We ran r²SCAN with HSE06 band edges on N on O's site in Y4Si2O7S3 (I41/amd) (site 8e at 0 0.25 0.15) and found that its emission width at 300 K (electron capture at charge 0) is 0.54 eV.
When P vacancy in MgGeP2 (I-42d) is calculated with r²SCAN with HSE06 band edges (remark: further charges may be stable), the emission width at 300 K (hole capture at charge -1) is 0.27 eV.
When As<sub>Sn</sub> in chalcopyrite BeSnAs<sub>2</sub> is calculated with r²SCAN with HSE06 band edges, the emission width at 300 K (electron capture at charge +1) is 0.22 eV.
We ran r²SCAN with HSE06 band edges on N<sub>O</sub> in rhombohedral Ba<sub>2</sub>MgB<sub>6</sub>O<sub>12</sub> (R-3) (site 18f at 0.05 0.22 0.41) and found that its emission width at 300 K (electron capture at charge 0) is 0.95 eV.
We ran r²SCAN with HSE06 band edges on Cl<sub>O</sub> in monoclinic CaBi<sub>2</sub>O<sub>4</sub> (C2/m) (site 4i at 0.37 0 0.04) (remark: further charges may be stable) and found that its emission width at 300 K (hole capture at charge 0) is 0.66 eV.
When Fe<sub>Si</sub> in zinc blende Ge<sub>0.5</sub>Si<sub>0.5</sub> is calculated with r²SCAN with HSE06 band edges (remark: further charges may be stable), the emission width at 300 K (hole capture at charge -1) is 0.17 eV.
We ran HSE06 on V<sub>O</sub> in orthorhombic MgNb<sub>2</sub>O<sub>6</sub> (magnesium niobate) (Pbcn) (site 8d at 0.08 0.12 0.59) (remark: further charges may be stable) and found that its emission width at 300 K (hole capture at charge +1) is 0.76 eV.
We ran r²SCAN+rVV10 with HSE06 band edges on V<sub>Se</sub> in rhombohedral NaSmSe<sub>2</sub> (R-3m) (remark: further charges may be stable) and found that its emission width at 300 K (hole capture at charge +1) is 0.44 eV.
We ran DD-RSH-CAM on Ni<sub>Al</sub> in wurtzite aluminum nitride (P6<sub>3</sub>mc) and found that its emission width at 300 K (electron capture at charge 0) is 0.67 eV.
We ran r²SCAN with HSE06 band edges on N on O's site in SrTiO3 (P4mm) (site 1b at 0.5 0.5 0.02) (remark: further charges may be stable; By its imaginary polar vibration the perfect crystal would distort at 0 K, and these numbers are for the undistorted form) and found that its emission width at 300 K (electron capture at charge 0) is 0.66 eV.
When Te on Al's site in Al2TeSe2 (I41md) is calculated with r²SCAN+rVV10 with HSE06 band edges (remark: further charges may be stable), the emission width at 300 K (electron capture at charge 0) is 0.41 eV.
We ran r²SCAN with HSE06 band edges on Sb on Sn's site in Cu2ZnSnSeS3 (P1) and found that its emission width at 300 K (hole capture at charge 0) is 0.24 eV.
When V<sub>Na</sub> in monoclinic Na<sub>3</sub>SiSe<sub>4</sub> (P2<sub>1</sub>/c) (site 4e at 0.43 0.61 0.48) is calculated with r²SCAN+rVV10 with HSE06 band edges (remark: further charges may be stable), the emission width at 300 K (electron capture at charge 0) is 0.41 eV.
We ran r²SCAN with HSE06 band edges on V<sub>Ba</sub> in cubic Ba<sub>2</sub>GaNbO<sub>6</sub> (Fm-3m) and found that its emission width at 300 K (electron capture at charge -1) is 0.59 eV.
We ran r²SCAN with HSE06 band edges on interstitial Ge in CaGe2O5 (Pbam) (remark: further charges may be stable) and found that its emission width at 300 K (hole capture at charge 0) is 0.70 eV.
We ran r²SCAN+rVV10 with HSE06 band edges on Cu vacancy in CuAlBr4 (P-42c) (remark: further charges may be stable) and found that its emission width at 300 K (electron capture at charge 0) is 0.31 eV.